First-principles data

- surface reaction BCl$_{2}$_ads → BCl_ads + Cl_ads on Ru(0001) with 23.6 × 10¹⁴ cm⁻² of preadsorbed B, slab area 1.02 × 10⁻¹⁴ cm² per cell: rev-vdW-DF2 (remark: not checked against measurements; the surface itself rearranges; the layer has a lower arrangement that the search missed; the search may have missed a lower arrangement of the layer) reaction energy relative to isolated adsorbed species, without coadsorbate interactions -0.70 eV
- the reaction SiCl(CH3)3* → Si(CH3)3* + Cl* on Mo(110): rev-vdW-DF2 (remark: not checked against measurements) reaction energy relative to isolated adsorbed species, without coadsorbate interactions -1.63 eV